Simulation summary

Formula & System & Theory & Remark & Result \\
\hline
(110) surface of rutile (P42/mnm) TiO2 & with water at a chemical potential of -1.5 eV from a free molecule's energy at 0 K, lowest termination found & r2SCAN+rVV10 & not checked against measurements & surface energy 0.89 J/m²; water coverage 0 H2O per nm² \\
the (100) surface of non-polar orthorhombic (Pbcn) Hf0.5Zr0.5O2 & bare, lowest termination found & r2SCAN+rVV10 & not checked against measurements & surface energy 2.26 J/m² \\
(101) surface of tetragonal (P42/nmc) ZrO2 & indexed on the primitive cell, with water at a chemical potential of -1.5 eV from a free molecule's energy at 0 K, lowest termination found & r2SCAN+rVV10 & this method missed its lab check & surface energy 1.38 J/m² \\
the (112) surface of tetragonal (P42/nmc) HfO2 & indexed on the primitive cell, bare, lowest termination found & r2SCAN+rVV10 & not checked against measurements & surface energy 2.06 J/m² \\
the (100) surface of rock salt (Fm-3m) AlN & bare, lowest termination found & r2SCAN+rVV10 & not checked against measurements & surface energy 1.81 J/m² \\